DFT results

According to B3LYP-D4/C-PCM, the first intermediate in the aqueous cleavage of the Ge-Ge bond of GeH(OH)2-GeH3 (a cluster model of germanium) by F⁻ (3 further explicit waters, etchant at 1 mol/L, associative path; at this point: adduct) has a Ge-Ge bond distance (bond to the leaving group) of 2.432 angstrom, a Ge–F distance to the incoming group of 2.086 angstrom and an angle between the newly formed bond and the leaving-group bond of 87 deg. According to DFT-r2SCAN, Sn2 Zr1 (space group No. 70) (structure optimized with r2SCAN, axes chosen so that c > b > a) has a ballistic-limit conductance per cross-sectional area, current crossing the (001) plane of 0.373 ×10¹⁵ S/m², a ballistic-limit conductance per cross-sectional area, current crossing the (100) plane of 0.455 ×10¹⁵ S/m², a ballistic-limit conductance per cross-sectional area, current crossing the (010) plane of 0.395 ×10¹⁵ S/m², a ballistic-limit conductance per cross-sectional area, current crossing the (110) plane of 0.438 ×10¹⁵ S/m², a ballistic-limit conductance per cross-sectional area, current crossing the (101) plane of 0.430 ×10¹⁵ S/m² and a ballistic-limit conductance per cross-sectional area, current crossing the (011) plane of 0.416 ×10¹⁵ S/m². According to harmonic transition-state theory on rev-vdW-DF2, the surface reaction SiH3_ads → SiH2_ads + H_ads on CoSi2(110), Co/Si termination (remark: this method missed its lab check on barriers) has a log10 k_fwd (s⁻¹) at 200 °C of 11.9, a log10 k_fwd (s⁻¹) at 300 °C of 12.2, a log10 k_fwd (s⁻¹) at 400 °C of 12.4 and a log10 of the reverse rate coefficient in s⁻¹ per surface site at 300 °C, for unit coverages of the reacting species of 12.2. At the HSE06-D3(BJ)//r2SCAN+rVV10 level, the reaction Li* + F* + PMe3(g) → Li vacancy + LiF(PMe3)(g) at a top Li atom (originally bonded to 5 F) on (100)-oriented LiF surface (1.18 nm² supercell) (remark: not checked against measurements) shows an overall reaction energy per atom removed of 3.46 eV. At the optB88-vdW//rev-vdW-DF2 level, the copper (111) surface with adsorbed NH (supercell area of 0.9 nm²) (remark: at best metastable in rev-vdW-DF2; lies above a mixture of thinner and denser layers in rev-vdW-DF2; may be far too high, as forms that rebuild the surface were set aside) shows a mean energy of formation per adsorbate from NH3(g) and H2(g) at 12.2 per nm² of 1.69 eV. According to ωB97X-D3(BJ), gaseous WCl5(SH) (name: pentachloro(sulfanyl)tungsten) has a Hirshfeld charge of the tungsten atom of 0.53 e, a least positive chlorine partial atomic charge (Hirshfeld) of -0.13 e, a Hirshfeld charge of the most positive chlorine atom of -0.08 e and a SH group Hirshfeld charge of -0.02 e. According to optB88-vdW//r2SCAN+rVV10, an inhibitor layer of hexamethyldisilazane (bound by SiMe3(NHSiMe3) → Si2C6H18N* + ½ H2) on clean TiN(100) (surface cell area 1.78 nm²) (remark: r2SCAN+rVV10 missed its lab check on layers' densities and losses; its electronic state is in doubt) has a saturation coverage, until sites run out or further molecules gain over 0.5 eV less than the first of 1.7 molecules per nm². At the ωB97X-D3(BJ) level, gaseous CH3CCl3⁺ (doublet, in loosely held pieces, cation of: 1,1,1-trichloroethane) shows a ZPE of 1.241 eV, a lowest harmonic vibrational frequency of 46 cm^-1 and a maximum harmonic vibrational wavenumber of 3207 cm^-1. According to HSE06 on r2SCAN geometries, an O atom (bonded to 1 In, 2 Ga and 1 Zn; to 1 In and 2 Ga without the defect; 3.90 Å from the defect) at an O vacancy (charge +2; the missing O was bonded to 2 In and 1 Zn; nearest metals In at 2.2 Å, Zn at 2.3 Å, In at 2.4 Å, Ga at 3.2 Å and In at 3.5 Å) in amorphous InGaZnO4 of low density (4.75 g/cm³) (remark: such values missed their lab check; a learned potential made the glass; includes a lasting rearrangement of the glass) has a C_Q (e²qQ/h) of ¹⁷O of 4.85 MHz. According to r2SCAN+rVV10, the reaction Ga(CH3)3(g) → Ga(CH3)2* + CH3* (dissociative adsorption; Ga(CH3)2 goes to the Si rest atom and CH3 to the Si adatom) at an adatom and the nearest rest atom (bare Si and bare Si) on clean Si(111)-2×2 with adatoms (cell area 1.54 nm²) has a ZPE contribution to E_a (from the adsorbed state) of -0.02 eV, a ZPE contribution to the barrier height measured from the separated reactants of -0.01 eV, a zero-point energy correction to the adsorption energy before reaction of 0.01 eV and a zero-point correction to the reaction energy (from the separated reactants to the product) of 0.06 eV. According to LAK on r2SCAN geometries, an O atom (bonded to 2 In and 1 Ga; to 2 In, 1 Ga and 1 Zn without the defect; 3.74 Å from the defect) at interstitial H (charge +1; as a hydroxyl; nearest metals Ga at 2.3 Å, Ga at 2.4 Å, Ga at 2.6 Å, Zn at 2.7 Å and In at 2.7 Å) in In-Ga-Zn oxide (amorphous, 2:2:1 metal atomic ratio) (remark: such values missed their lab check; a learned potential made the glass; the sign means little, as η is near 1) has a C_Q (e²qQ/h) of ¹⁷O of -4.05 MHz. According to scalar-relativistic Hartree-Fock, a free pair of neutral aluminum and vanadium atoms (ΔE = E_pair − ΣE_atom, lowest electronic state identified) (remark: not checked against measurements) has a two-body interaction energy at 0.45 Å separation of 882.5 eV, a two-body interaction energy at 0.5 Å separation of 651.6 eV, a two-body interaction energy at 0.6 Å separation of 385.9 eV, a two-body interaction energy at 0.7 Å separation of 250.6 eV, a two-body interaction energy at 0.8 Å separation of 167.5 eV and a two-body interaction energy at 0.9 Å separation of 108.8 eV.